First-principles data

Compound, Symmetry, System, Functional, Remark, Result
hexagonal Ir1 Mg4 Pt1 Sn2, "P-6m2, #187", "manganese atom occupying an iridium lattice site, 1 in 4", r2SCAN+rVV10, doubtful, total magnetic moment per cell 2.794 μ_B
monoclinic Ge3 Si7 Sn2, "Pm, #6", -, rSCAN, -, computed widest gap in the density of states around EF 0.532 eV; computed HOMO-LUMO gap 0.532 eV
monoclinic Al2 As4 Ga5 In3 P6, "C2, #5", -, PET-OMAD-S (machine-learned potential), -, polycrystalline shear modulus in the Voigt-Reuss-Hill approximation 35.13 GPa; VRH-averaged elastic modulus E 90.01 GPa; maximum zone-centre phonon frequency ω_max of the modelled cell 377.7 1/cm; mixing enthalpy with respect to I-4m2 In4AlP3As2 and I-4m2 Ga4AlP3As2 12.04 meV/atom; Poisson's ratio (Voigt–Reuss–Hill average) 0.281; Vickers hardness (empirical model) 5.305 GPa
tetragonal Co8 Ti1, "I4/mmm, #139", "neutral titanium on the cobalt site (next to 10 Co and 2 Ti), 27-atom cell, Ti-rich", r2SCAN, doubtful, defect formation energy -0.07 eV
triclinic Ag5 P2 Se8 Sn1, "P1, #1", close pair, HSE06, doubtful: it includes the strain energy of another functional's geometry, energy change ΔE on forming the pair from isolated defects -0.145 eV
orthorhombic Ba1 Cl4 Zn1, "Pbcn, #60", "(001)-oriented surface, 10.2 Å film", HSE12, doubtful: it includes the strain energy of another functional's geometry, surface formation energy 0.16 J m⁻²
monoclinic Cd2 Pb4 S3 Se3, "C2/m, #12", "(010)-oriented surface, 18.5 Å film", LDA, doubtful: it includes the strain energy of another functional's geometry, surface formation energy 0.50 J m⁻²
cubic Ag1 Cs2 F6 Sc1, "Fm-3m, #225", -, HSE06, -, lattice parameter along the a axis 9.072 Å; mass per unit volume 4.738 g/cm^3; mean nearest-neighbour distance 2.312 Å; closest atom–atom distance 2.025 Å
orthorhombic Ga1 Ni1 V4, "Cmmm, #65", "(010)-oriented surface, 6.2 Å film", HSE12, doubtful, work function φ 4.41 eV
trigonal C2 Nb1 Ta1 Ti2, "P3m1, #156", "neutral vacancy on the niobium sublattice (site 1 of 2), 48-atom cell", PBEsol, -, density of electronic states g(E) within roughly 0.4 eV on either side of the Fermi level 0.738 states/eV per atom
monoclinic As1 Ge2 Mg2 P1 Sb2, "C2, #5", -, GLLB-SC, -, me* 0.13 m_0
LaNiGe, P63/mmc, "(11-20) surface, 4.1 Å film", LDA, -, density of electronic states g(E) within roughly 0.2 eV on either side of the Fermi level 1.521 states/eV per atom
trigonal scandium(III) sulfide, "P-3m1, #164", "isolated sheet, 2 layers", LDA, -, me* 0.85 m_0
Y2CuZnAs2O2, P-4m2, "Ag substituting for Zn, 1 in 4", r2SCAN, -, lattice parameter along the a axis 3.864 Å; c-axis lattice parameter 9.080 Å; mean dopant–neighbour distance over the 8 closest atoms 2.672 Å; per-atom volume change ΔV/V0 0.893 %
MgNbRuAl, F-43m, -, PBEsol, without LO-TO splitting, highest phonon wavenumber at q = 0 (without LO–TO splitting) 365 1/cm
triclinic Al1 F1 O4 Se1, "P-1, #2", -, HSE06, -, computed widest gap in the density of states around EF 5.794 eV; computed HOMO-LUMO gap 5.794 eV
hexagonal Al5 Ni1 Sc3, "P-62m, #189", "(10-10)-oriented surface, 11.6 Å film", HSE06, -, computed band gap 0.00 eV
orthorhombic lutetium(III) telluride, "Fddd, #70", "(001)-oriented surface, 12.6 Å film", r2SCAN, -, surface formation energy 0.40 J m⁻²
CdHg2SeTe2, Imm2, "(100) surface, 6.8 Å film", HISS+SOC, doubtful: it includes the strain energy of another functional's geometry, surface formation energy 0.24 J m⁻²
AgSn2, I4/mmm, "neutral C interstitial, 27-atom cell, Ag-rich", PET-OMat-S (machine-learned potential), -, defect formation energy 3.27 eV
D022 TaPd3, -, "cadmium atom occupying a tantalum lattice site, 1 in 9", r2SCAN, -, density of electronic states g(E) within roughly 0.4 eV on either side of the Fermi level 0.397 states/eV per atom
hexagonal B1 C3 Fe6 Ho2, "P-6m2, #187", -, HSE06, -, net spin moment 0.84 μB per atom
clinopyroxene manganese metagermanate, -, "(001)-oriented surface, 7.7 Å film", HISS, not the ground state, maximum local spin moment 4.449 μ_B
Ruddlesden-Popper strontium orthotitanate, -, "(100)-oriented surface, 5.8 Å film", r2SCAN+SOC, -, surface formation energy 1.23 J m⁻²
triclinic La2 O9 W2, "P-1, #2", "lutetium atom occupying a tungsten lattice site (6-fold site), 1 in 4", PBEsol, -, energy of substitution 4.40 eV
trigonal Al2 Cu3 Ni3, "P3m1, #156", "palladium atom occupying a nickel lattice site (next to 12 Ni), 16.7% Pd", PBEsol+DMFT, -, largest lasting magnetic moment of any d shell in the paramagnetic regime 0.403 μ_B; highest instantaneous on-site magnetic moment of the d electrons 1.026 μ_B
Ca2CoPt3Si4, P-4m2, "neutral Ca interstitial, 30-atom cell, from the pure elements", LDA, doubtful: it includes the strain energy of another functional's geometry, defect formation energy 1.72 eV
Pt3 Se7 Ta1 Te1, -, "neutral tantalum on the platinum site (next to 6 Se) in a sheet, 36-atom cell", MS-B86bl, -, density of electronic states g(E) within roughly 0.4 eV on either side of the Fermi level 0.168 states/eV per atom
triclinic As1 Ge8 P7 Ru2, "P1, #1", middle pair, r2SCAN+D3(BJ)-ATM, doubtful: it includes the strain energy of another functional's geometry, energy change ΔE on forming the pair from isolated defects 0.030 eV
monoclinic Al3 Pd1, "P2_1/m, #11", "silicon atom occupying an aluminum lattice site (3-fold site), 1 in 36", HSE06, -, density of electronic states g(E) within roughly 0.4 eV on either side of the Fermi level 0.218 states/eV per atom
orthorhombic Ca1 Cu1 O2, "Cmcm, #63", "phosphorus atom occupying an oxygen lattice site (3-fold site), 1 in 16", HSE06, -, density of electronic states g(E) within roughly 0.4 eV on either side of the Fermi level 0.132 states/eV per atom
cubic Ca3 Cu4 Ga4, "I-43m, #217", -, LDA, -, density of electronic states g(E) within roughly 0.4 eV on either side of the Fermi level 0.457 states/eV per atom